{"formula": "diffusion of Ag along the Σ3 (111) symmetric tilt grain boundary with a [1-10] tilt axis in bcc Mo", "xc": "RPBE", "remark": "the same calculation in r2SCAN missed its lab check", "activation enthalpy of diffusion in the [1-10] direction, including any defect formation enthalpy [eV]": 2.07, "activation enthalpy of diffusion in the [11-2] direction, including any defect formation enthalpy [eV]": 2.07, "change in diffusion activation energy from bulk to boundary (direction of lowest activation energy) [eV]": -1.45, "activation enthalpy of s·δ·D_gb relative to volume diffusion, lowest-energy direction [eV]": -2.66}